According to r2SCAN (VASP, four layers), O/Tc(1 ML)/Ru(0001) has a O adsorption energy at 1/4 ML of -3.84 eV, a O adsorption energy from 1/4 to 1/2 ML of -3.48 eV, a O adsorption energy from 1/2 to 1 ML of -3.08 eV, a change in work function at 1/4 ML of 0.15 eV and a upright O vibration at 1/4 ML of 534 cm⁻¹.

According to BEEF-vdW (Quantum ESPRESSO), O_ads on (110)-oriented Nb has a O adsorption energy at 1/4 ML of -4.78 eV, a O adsorption energy from 1/4 to 1/2 ML of -4.53 eV, a O adsorption energy from 1/2 to 1 ML of -3.74 eV and a change in work function at 1/4 ML of -0.02 eV.